compound  symmetry  functional  bulk modulus B_0 [GPa]
RuWN  P4/nmm, no. 129  PBEsol  357
Sn4AsP3  Pm-3m  PBE+D3(BJ)  77
CsCl-type LiAg  Pm-3m  PET-OMAD-S (machine-learned potential)  48
Zr₄SrBa₃O₁₂  Pm, no. 6  SevenNet-l3i5 (machine-learned potential)  142
ZrSnS4  Imma  PET-OMAD-S (machine-learned potential)  41
Sn₂CuAu  P3m1, no. 156  PET-OMat-S (machine-learned potential)  71
ScSi₂NbTe₈  Cm, no. 8  PET-OMAD-S (machine-learned potential)  30
BeSnAs2  R3m  MACE-MPA-0+D3(BJ) (machine-learned potential)  71
Sn₂WHfSi₄O₁₆  P4̄m2, no. 115  PET-MAD-S 1.6 (machine-learned potential)  215
GaInSb₂  Cm, no. 8  PBE  45
ZrYB₄  Immm, no. 71  SevenNet-0 (machine-learned potential)  194
Zr₃HfCN₃  Amm2, no. 38  PET-MAD-S 1.6 (machine-learned potential)  216